First-principles data

crystal, symmetry, system, theory, remark, result
gaseous IrCl2⁻, -, anion of: iridium dichloride, ωB97M-V//ωB97X-D3(BJ), -, ground-state spin multiplicity 3
non-crystalline InGaZnO4, -, "Zn atom (neighbours O at 1.94, 1.95 and 2.02 Å; H at 1.66 Å; nearest metal Zn at 2.93 Å; 1.66 Å from the defect) at an O vacancy holding two H (charge 0; as two H on metals; the missing O was bonded to 3 In and 1 Zn; nearest metals In at 2.1 Å, In at 2.3 Å, Zn at 2.3 Å, In at 2.4 Å and Zn at 2.9 Å)", DFT-r2SCAN, not checked against measurements; a learned potential made the glass; includes a lasting rearrangement of the glass; with the core hole its sign may differ, initial-state Zn 1s binding-energy shift (relative to its element's mean in the defect-free film) 0.56 eV; initial-state Zn 1s binding-energy shift (relative to the same atom without the defect) 0.55 eV
Hf3P2, "Pnma, orthorhombic", "crystal structure from r²SCAN, cell edges b, c, a in order of increasing length", DFT-HSE06, -, ballistic conductance per area (across the (111) plane) 0.263 ×10¹⁵ S/m²
atomic carbon occupying a subsurface interstice of cobalt/silicon-terminated CoSi2(110), -, "C: 1.2 at./nm², strongest-binding site ≤ 2.15 Å deep", rev-vdW-DF2, -, height of C above the clean surface's top atoms -0.39 Å; distance from C to the nearest Si 1.83 Å; distance from C to the nearest Co 1.84 Å; Bader charge of C -1.55 e
zincite (ZnO), -, "defect pair of a vacancy on the zinc sublattice and a magnesium-for-zinc substitution, in the lowest-energy configuration along its migration path", DFT-r2SCAN, a rival form or path lies close; not checked against measurements, "lowest principal value of the elastic dipole (positive if it expands the crystal) (charge -2, Fermi level at the valence band top) -0.8 eV; middle principal value of the elastic dipole (positive if it expands the crystal) (charge -2, Fermi level at the valence band top) 0.5 eV; highest principal value of the elastic dipole (positive if it expands the crystal) (charge -2, Fermi level at the valence band top) 0.5 eV"
amorphous phase of In-Ga-Zn-O with 4:2:3 cation stoichiometry, -, "O atom (bonded to 1 In, 2 Ga and 1 Zn at 1.89 to 2.37 Å), melt-quench model no. 6, without defects", LAK on r2SCAN geometries, such values missed their lab check; a learned potential made the glass, quadrupole coupling C_Q of ¹⁷O -3.16 MHz
HCl(a) + O(a) → OH(a) + Cl(a) on Co(0001), -, -, rev-vdW-DF2, "this method missed its lab check; the path may rise further; only an estimate, as no saddle converged", activation barrier from the separately adsorbed reactants 0.06 eV
α-cristobalite SiO2(101) with 4.9 single silanols per nm², -, "etch step (*O)3Si(OCH3) + HF(g) + H2O(g) → (*O)2SiF(OCH3) + *OH + H2O(g) (HF breaking the Si-O back bond, with H2O as the proton's relay), 1.63 nm² cell", HSE06-D3(BJ)//r2SCAN+rVV10 with a CCSD(T) cluster correction, r2SCAN+rVV10 missed its lab check on barriers, activation barrier (from the adsorbed state) 1.29 eV; transition-state energy (relative to the separated reactants) 0.03 eV